First-principles data

r2SCAN run on Ca2AgIn5 (Cmcm, orthorhombic) finished: formation enthalpy = -0.4 eV per atom
r2SCAN+rVV10 run on La5Bi4Te (Immm) finished: average La Bader charge = 1.55 e, average Bi Bader charge = -1.59 e, average Te Bader charge = -1.38 e
r2SCAN+rVV10 run on Tl2Bi2NpS6 (C2/m, monoclinic) finished: mh* at 18° from [10−1] = 0.99 mₑ, effective hole mass parallel to b = 1.5 mₑ, mh* at 12° from [101] = 5.9 mₑ
r2SCAN+rVV10 run on ordered Hg0.5Zn0.5Se (Cm, monoclinic) finished: n-type DOS effective mass = 0.050 mₑ, conduction band effective density of states Nc at 300 K = 2.8e+17 cm^-3, energy of the next conduction band above the lowest one = 1.42 eV, valence-band hole effective mass = 0.45 mₑ, hole density-of-states effective mass = 0.73 mₑ, valence band effective density of states Nv at 300 K = 1.6e+19 cm^-3
r2SCAN run on Sc2Ni21B6 (Fm-3m, cubic) finished: stiffness matrix element C11 = 349 GPa, stiffness matrix element C12 = 171 GPa, stiffness matrix element C44 = 99.0 GPa
r2SCAN+rVV10 run on AuGe2S2 (C2/m, monoclinic) finished: ρλ along the worst axis = 161 ×10⁻¹⁶ Ω m²
r2SCAN+rVV10 shifted to the HSE06 gap run on RbCu2(CN)3·H2O (P21/c, monoclinic) finished: absorption threshold for vertical transitions at α = 1 μm⁻¹ = 3.79 eV, calculated absorption edge offset above Eg = 0.11 eV, absorption threshold for vertical transitions at α = 10 μm⁻¹ = 4.15 eV, direct optical absorption coefficient α at λ = 589 nm = 0.00 per μm, theoretical maximum power conversion efficiency of a 0.5 μm thick solar cell from direct absorption = 0.3 %
r2SCAN+rVV10 shifted to the HSE06 gap run on C18H24K2O8S2 (P-1, triclinic) finished: refractive index at 58° from [001] at a wavelength of 589 nm = 1.57, principal refractive index at 589 nm (33° from a) = 1.75, refractive index at 32° from [001] at a wavelength of 589 nm = 1.80
r2SCAN run on Ta3MoS6 (P6322, hexagonal) finished: shortest Mo–S bond length = 2.44 Å, shortest Ta–S bond length = 2.47 Å
r2SCAN+rVV10 run on RbCaSnCl5 (C2/c, monoclinic), 119Sn Mössbauer parameters finished: isomer shift at Sn nuclei (CaSnO3 or SnO2 standard) = 4.11 mm/s, ΔEQ(Sn) = -0.52 mm/s, EFG tensor eigenvalue Vzz for Sn = 5.72 ×10²¹ V/m², EFG asymmetry parameter η at the Sn site = 0.79
HSE06 run on C9H12Cu2N8O3 (P-1) finished: calculated electronic band gap = 3.9 eV
r2SCAN run on ordered PdPtSe0.5S1.5 (P-4m2, tetragonal) finished: number of 4d electrons per palladium atom in filled states = 9.0, palladium 4d band centre (filled states only, Fermi level at zero) = -2.62 eV, number of 5d electrons per platinum atom in filled states = 8.7, platinum 5d band centre (filled states only, Fermi level at zero) = -2.69 eV, number of 4p electrons per selenium atom in filled states = 4.4, selenium 4p band centre (filled states only, Fermi level at zero) = -3.45 eV
r2SCAN+rVV10 run on C16H13Cl2FN2OS (P-1, triclinic) finished: magnitude of e²qQ/h at the S site = 27.2 MHz, highest S NQR frequency = 14.2 MHz, EFG tensor eigenvalue Vzz for F = 27.7 ×10²¹ V/m², EFG asymmetry parameter η at the F site = 0.18
r2SCAN run on Au8Sn3 (C2/m) finished: free-carrier plasma frequency = 5.41 eV, Fermi velocity vF (rms) = 9.03 ×10⁵ m/s, bulk resistivity × electron mean free path = 16.1 ×10⁻¹⁶ Ω m², smallest intraband plasma frequency = 4.51 eV, maximum plasma frequency = 6.56 eV, figure of merit ρλ along the optimal transport axis = 11.0 ×10⁻¹⁶ Ω m²
r2SCAN run on Ti3Ni2Pd (P4/mmm, tetragonal) finished: number of 3d electrons per titanium atom in filled states = 2.9, titanium 3d band centre (filled states only, Fermi level at zero) = -2.12 eV, number of 3d electrons per nickel atom in filled states = 8.8, nickel 3d band centre (filled states only, Fermi level at zero) = -2.57 eV, number of 4d electrons per palladium atom in filled states = 9.2, palladium 4d band centre (filled states only, Fermi level at zero) = -3.82 eV
r2SCAN run on HoReB4 (Pbam, orthorhombic) finished: average Ho Bader charge = 1.69 e, average Re Bader charge = 0.34 e, average B Bader charge = -0.51 e
r2SCAN run on HfTi5Rh6 (Immm, orthorhombic) finished: average Hf Bader charge = 1.43 e, average Ti Bader charge = 1.41 e, average Rh Bader charge = -1.42 e
r2SCAN run on Ru2PtGa4 (I4/mmm, tetragonal) finished: R at λ = 450 nm = 46 %, R at λ = 550 nm = 47 %, R at λ = 633 nm = 54 %, R at λ = 650 nm = 56 %
r2SCAN+rVV10 run on ZrPTe (P4/nmm, tetragonal) finished: avg. Bader vol. (Zr) = 14.0 Å3, avg. Bader vol. (P) = 18.2 Å3, avg. Bader vol. (Te) = 36.2 Å3
r2SCAN run on K4RaH6 (Cmcm) finished: effective mass of holes in the a direction = 1.5 mₑ, mh* along c = 3.6 mₑ, effective hole mass parallel to b = 12 mₑ
r2SCAN+U run on Ca9Y3Co4O24 (P1, triclinic) finished: stiffness matrix element C24 = -6.6 GPa, stiffness matrix element C25 = -21.0 GPa, stiffness matrix element C26 = -2.3 GPa, stiffness matrix element C34 = -8.2 GPa, stiffness matrix element C35 = -1.0 GPa, stiffness matrix element C36 = -14.3 GPa
r2SCAN run on PtAu14Sn (Amm2, orthorhombic) finished: number of 5p electrons per tin atom in filled states = 2.8, tin 5p band centre (filled states only, Fermi level at zero) = -4.68 eV
r2SCAN run on FePd12In3 (P4/mmm, tetragonal) finished: fractional change in magnetic moment per fractional change in volume = 0.35, bulk modulus (K) = 165 GPa
r2SCAN run on SrCoC (P21/c, monoclinic) finished: stiffness matrix element C44 = 77.7 GPa, stiffness matrix element C55 = 51.5 GPa, stiffness matrix element C66 = 42.1 GPa, stiffness matrix element C15 = -12.7 GPa, stiffness matrix element C25 = -10.3 GPa, stiffness matrix element C35 = -44.5 GPa